Computed values

formula & case & method & remark & result \\
\hline
a free-standing (100) film of 6 cation layers cut from monoclinic (P21/c) ZrO2 & with 4 H2O taken up on each face per 28 Å² cell & r2SCAN+rVV10 & not checked against measurements; some molecules are loosely bound and turn easily; sensitive to the arrangement of H & deviation of the cation interplanar spacing d_1,2 from its bulk value (planes indexed from the higher-vacuum-level surface) 0.0 %; deviation of the cation interplanar spacing d_2,3 from its bulk value (planes indexed from the higher-vacuum-level surface) 0.0 %; deviation of the cation interplanar spacing d_3,4 from its bulk value (planes indexed from the higher-vacuum-level surface) 0.1 %; deviation of the cation interplanar spacing d_4,5 from its bulk value (planes indexed from the higher-vacuum-level surface) 0.0 %; deviation of the cation interplanar spacing d_5,6 from its bulk value (planes indexed from the higher-vacuum-level surface) 0.0 % \\
substrate-free Hf$_{0.5}$Zr$_{0.5}$O$_2$ film with a thickness of 16 cation layers, cut parallel to the (110) plane of the polar Pca21 crystal & polar axis c, Hf and Zr in alternate planes, bare & r2SCAN+rVV10 & this method missed its lab check & percentage change from bulk in the separation of cation layers 1 and 2 (labelled from the surface inwards, mean of upper and lower faces) -17.3 %; percentage change from bulk in the separation of cation layers 2 and 3 (labelled from the surface inwards, mean of upper and lower faces) 7.7 %; percentage change from bulk in the separation of cation layers 3 and 4 (labelled from the surface inwards, mean of upper and lower faces) -4.5 %; percentage change from bulk in the separation of cation layers 4 and 5 (labelled from the surface inwards, mean of upper and lower faces) 1.7 %; percentage change from bulk in the separation of cation layers 5 and 6 (labelled from the surface inwards, mean of upper and lower faces) -0.9 %; percentage change from bulk in the separation of cation layers 6 and 7 (labelled from the surface inwards, mean of upper and lower faces) 0.3 % \\
slab model of the monoclinic HfO$_2$ (011) surface (P21/c, free-standing, 16 cation layers) & bare & r2SCAN+rVV10 & this method missed its lab check & percentage change from bulk in the separation of cation layers 1 and 2 (labelled from the surface inwards, mean of upper and lower faces) -17.6 %; percentage change from bulk in the separation of cation layers 2 and 3 (labelled from the surface inwards, mean of upper and lower faces) 6.0 %; percentage change from bulk in the separation of cation layers 3 and 4 (labelled from the surface inwards, mean of upper and lower faces) -2.8 %; percentage change from bulk in the separation of cation layers 4 and 5 (labelled from the surface inwards, mean of upper and lower faces) 0.8 %; percentage change from bulk in the separation of cation layers 5 and 6 (labelled from the surface inwards, mean of upper and lower faces) -0.6 %; percentage change from bulk in the separation of cation layers 6 and 7 (labelled from the surface inwards, mean of upper and lower faces) 0.1 % \\